Simulation summary

crystal; symmetry; system; functional; remark; result
InSiSe₃; P3̄1m; -; r2SCAN+rVV10; -; "one-dimensional rms displacement of In atoms at 298 K 0.121 Å; one-dimensional rms displacement of Si atoms at 298 K 0.102 Å; one-dimensional rms displacement of Se atoms at 298 K 0.109 Å"
Mg9Si5; P63/m; -; r2SCAN + SOC; The undoped crystal's own electrons and holes change the coefficient by 10 μV/K or more up to 10¹⁹ per cm³ at 300 K, up to 10¹⁹ at 600 K and up to 10²⁰ at 900 K, and the second set's often at heavier doping and lower temperature too. Those values, of which some even have their sign reversed, hang on the gap, and on giving electrons and holes the same relaxation time. r2SCAN usually makes a gap too narrow. HSE06 gives these bands a gap of 0.17 eV; "ni(300 K) 2.5e+18 per cm³; ni(600 K) 1.5e+19 per cm³; ni(900 K) 4.2e+19 per cm³"
NaCrSe₂ (sodium chromium selenide); R3̄m; calculated at 300 K; r2SCAN; -; "median group velocity of heat-carrying phonons along the direction of lowest thermal conductivity 1.1 km s⁻¹; κ-weighted median phonon lifetime for transport along the least conductive direction 5.9 ps"
Ta₅B₆ (tantalum boride); Cmmm; B 1s core level, reference: ZrB2, in space group 191; r2SCAN; -; "electron binding energy with the Fermi level taken as zero 188.44 eV; core-level shift (CLS) 0.54 eV; initial-state contribution to the core-level shift 0.64 eV; screening correction to the initial-state core-level shift -0.10 eV"
BaZnSnF6; P3; -; r2SCAN; -; low-frequency dielectric constant 34.4
MgNi4O8; R-3m; -; r2SCAN+U; -; "Mg-projected ⟨ωph⟩ 315 1/cm; Ni-projected ⟨ωph⟩ 342 1/cm; O-projected ⟨ωph⟩ 508 1/cm"
MgInF5; C2/c; -; r2SCAN; -; "one-dimensional rms displacement of Mg atoms at 0 K 0.049 Å; one-dimensional rms displacement of In atoms at 0 K 0.034 Å; one-dimensional rms displacement of F atoms at 0 K 0.067 Å"
Ca2VO3; Immm; at 600 K; r2SCAN+U; -; "median mean free path of heat-carrying phonons 30 nm; median velocity of the phonons responsible for heat conduction 4.2 km s⁻¹; median phonon scattering time for heat-carrying modes 6.3 ps"
Ba4Ag4Si2Te9; Pbam; -; r2SCAN and r2SCAN+rVV10; -; "ε∞ 8.92; vibrational part of the static dielectric constant 5.70; refractive index 2.99; birefringence δ 0.153; optical reflectivity at photon energies below Eg 0.248; clamped-ion polarisability 104 Å³ per formula unit"
Hf2ZrPt4Sb4; I-42m; at 600 K; r2SCAN; -; "lattice thermal conductivity κL in the a direction 4.1 W/(m·K); lattice thermal conductivity κl in the b direction 4.1 W/(m·K); lattice thermal conductivity along the c axis 3.7 W/(m·K)"
FeSnF₆ (iron tin fluoride); P1̄; -; r2SCAN+U; -; cv at 298 K 0.581 J g⁻¹ K⁻¹
PbO (lead oxide); Pnma; electrons; HSE06 + SOC; -; "Seebeck coefficient α for a doping density of 1e+18/cm³ at 600 K -550 μV/K; Seebeck coefficient α for a doping density of 1e+19/cm³ at 600 K -354 μV/K; Seebeck coefficient α for a doping density of 1e+20/cm³ at 600 K -176 μV/K; Seebeck coefficient α for a doping density of 1e+21/cm³ at 600 K -49 μV/K"